DFT results

Crystal & Symmetry & Theory & Electron effective mass m$_{n}$* (density of states) [mₑ] & Effective density of states for electrons at room temperature [cm⁻³] & gap to the next-higher conduction band [eV] & Hole mass [mₑ] & Density of states effective mass of holes [mₑ] & N$_{V}$ (300 K) [cm⁻³] \\
\hline
Na2PrHoSe4 & P2/m & r2SCAN+rVV10 & 0.90 & 2.1e+19 & 0.06 & 0.97 & 1.7 & 5.7e+19 \\